Compound	Space group	System	Method	Workfunction [eV]
Ti3Co2Au3	P-62m	(10-10) surface, 11.8 Å film	DFT (PBEsol)	4.08
HfTa₂Nb₂C₅ (010) surface	C2/m	9.0 Å slab	HSE06 hybrid DFT	3.44
B20 MnSi (001) surface	-	4.5 Å slab	DFT (PBEsol)	4.46
Hf2NiCu3Ga2	P3m1	(11-20) surface, 10.3 Å film	HSEsol	4.68
TmCo₂B₂C (100) surface	I4/mmm	3.5 Å slab	DFT (PBEsol)	4.13
Zr₂TiSnTe₈	P2/m	nanosheet, 1L	HSE06+D3(BJ)	5.31
Ta5Au	Cmmm	(100) surface, 5.1 Å film	HSE06 hybrid DFT	3.94
V₄AuAlC₂ (11-20) surface	P-6m2	5.8 Å slab	EV93	3.58